Computed values

WC predicts that Mo on a lattice site in cubic W (wolfram) [Im-3m, no. 229] (12.5% Mo-doped) has a density of states within about 0.4 eV of the Fermi level of 0.511 states/eV per atom.
r²SCAN gives the (100) surface of Hf3Si2 [P4/mbm] (14.0 Å film) a work function of 3.9 eV.
PBEsol predicts that K5Sr2As3 [I4/mmm] has a lowest optical phonon at the zone centre (negative if imaginary) of 38.29 cm⁻¹.
PBE predicts that an alpha-lithium metaaluminate(11-20) slab (4.2 Å thick film) has a calculated band gap of 2.5 eV.
PBEsol gives rhombohedral Ga7AsP3Sb3 [R3, no. 146] (remark: doubtful: it includes the strain energy of another functional's geometry) a formation energy of -0.2 eV/atom.
r²SCAN predicts that a neutral Si vacancy (site 1 of 3) in Ge5Si3 [P3m1] (32-atom cell, Ge-rich) (remark: doubtful: it includes the strain energy of another functional's geometry) has a formation energy of 2.8 eV.
PBEsol predicts that a tetragonal Ga3Ir(100) slab [P42/mnm, no. 136] (6.5 Å thick film) has a mean distance to the nearest neighbour of 2.434 Å, a distance between the film's outermost nuclei of 4.583 Å and a shortest distance between two atoms of 2.308 Å.
PBEsol predicts that a tetragonal Co3Ru2Si5(110) slab [P4/mmm, no. 123] (8.1 Å thick film) has a density of states within about 0.2 eV of the Fermi level of 0.510 states/eV per atom.
rev-vdW-DF2 predicts that a free-standing 2D crystal of tetragonal Fe2PCl [P4mm, no. 99] (2-layer-thick film) has a cleavage energy of 0.4 J/m2.
r²SCAN predicts that the (001) surface of monoclinic ZnWO4 (zinc tungsten oxide) [P2/c, no. 13] (12.3 Å thick film) has a calculated smallest direct gap of 3.315 eV.
BLYP predicts that a neutral Sc-site vacancy in rhombohedral ScFeO3 [R32, no. 155] (40-atom supercell, elemental reference states) (remark: doubtful: it includes the strain energy of another functional's geometry) has a formation energy of 8.1 eV.
PBE gives a tetragonal NiRu(101) slab [P4/mmm, no. 123] (10.6 Å thick film) a mean distance to the nearest neighbour of 2.526 Å, a distance between the film's outermost nuclei of 8.417 Å and a shortest distance between two atoms of 2.472 Å.
PBEsol predicts that the (100) surface of LaRh2B2C [I4/mmm] (3.9 Å film) has a mean distance to the nearest neighbour of 1.855 Å, a distance between the film's outermost nuclei of 1.853 Å and a shortest distance between two atoms of 1.475 Å.
MEAM (force field) predicts that orthorhombic CoFe2Mn [Imma, no. 74] has a volume of 12 Å³/atom.
SevenNet-0 (machine-learned potential) predicts that CoFe2O4 [Fd-3m] has a volume of 11 Å³/atom.
PBEsol gives a rhombohedral AlGaNAs(11-20) slab [R3m, no. 160] (3.6 Å thick film) an electron affinity of 3.5 eV.
PET-OMat-S (machine-learned potential) gives trigonal NiPtCoFe3 [P3m1, no. 156] a shear modulus (Hill average) of 52.22 GPa, a Young's modulus (Hill average) of 142.4 GPa, an elastic constant C11 of 287.6 GPa, an elastic constant C12 of 128.0 GPa, an elastic constant C13 of 100.5 GPa and an elastic constant C33 of 338.6 GPa.
LDA predicts that Sn at the In position (12-fold site) in tetragonal ordered In0.6Ga0.4 [I4/mmm, no. 139] (substitution level 1/15) (remark: doubtful) has a density of states within about 0.4 eV of the Fermi level of 0.409 states/eV per atom.
PBE predicts that the (110) surface of NbPt2 [Immm] (9.1 Å film) has a work function of 4.9 eV.
LDA predicts that orthorhombic ordered W0.5Mo0.5Si2 [Imma, no. 74] (remark: doubtful: it includes the strain energy of another functional's geometry) has a formation energy of -0.5 eV/atom.
PBEsol predicts that a neutral O-site vacancy (site 6 of 8) in monoclinic TiZr2HfO8 [Pm, no. 6] (24-atom supercell, elemental reference states) has a formation energy of 5.4 eV.
MACE-MPA-0 (machine-learned potential) gives the neutral Pt self-interstitial in monoclinic PtSnTe4 [P2/m, no. 10] (24-atom supercell, elemental reference states) a formation energy of 0.1 eV.
r2SCAN+D4 predicts that Te at the Cl position in antiperovskite Na3OCl (substitution level 1/8) has a net spin moment of the cell of 1 μB and a largest spin moment on one atom of 0.208 μB.
HSE06@PBE predicts that a sheet of Bi2Te3 [R-3m] (2 layers) has an electron affinity of 4.2 eV. Experiment gives Bi2Te3 (R-3m) an electron affinity of 5.2 eV.
PBEsol gives In4GaSbAs4 [Imm2] a density of 5.607 g/cm³, a mean distance to the nearest neighbour of 2.583 Å, a lattice constant a of 4.315 Å, a lattice constant b of 21.46 Å, a lattice constant c of 6.081 Å and a mean distance from Sb to its 4 nearest neighbours of 2.718 Å.
PBEsol predicts that rhombohedral MgTiO3 (magnesium metatitanate) [R32, no. 155] has an electron effective mass of 2.09 m_e.
PBEsol+D3 predicts that a neutral Se vacancy in trigonal Se [P3221] (27-atom cell) has a calculated gap between filled and empty levels of 0.000 eV.
PET-MAD-S 1.6 (machine-learned potential) predicts that trigonal Zn4CdMg3Se8 [P3m1, no. 156] has a bulk modulus of 53 GPa.
r²SCAN gives a neutral O vacancy (next to 1 Ge and 2 Si) in GeSiO4 [P21/c] (36-atom cell, from the pure elements) (remark: doubtful: it includes the strain energy of another functional's geometry) a formation energy of 5.6 eV.
r²SCAN gives vanadium at the Sn position (next to 6 Se) in a sheet of ordered SnSe1.5S0.5 (substitution level 1/12) a work function of 6.3 eV.
PBE gives a (100)-oriented film of VO2 (vanadium(IV) oxide) (t ≈ 9 Å, outermost O atoms replaced with S) a magnetic moment of 0.3 μB/atom.
AM05 predicts that an orthorhombic TiHfN(100) slab [Pmn21, no. 31] (4.7 Å thick film) has a density of states within about 0.2 eV of the Fermi level of 0.996 states/eV per atom.